{"compound": "monoclinic hafnium oxide", "space_group": "P2₁/c", "system": "Irᵢ, charge 0, spin 1/2, about C1 symmetry, nucleus: Hf with 7 O at 2.11 to 2.25 Å and 1 Ir at 2.51 Å, 2.51 Å from the atom with the most spin", "method": "HSE06 hybrid DFT", "remark": "hardly checked against measurements for such a metal; this charge is never the stable one; the isotropic part lacks core polarization", "Hf-177 isotropic HFCC [MHz]": -12.2, "dipolar ¹⁷⁷Hf hyperfine coupling constant T (A∥ = a_iso + 2T) [MHz]": -0.84}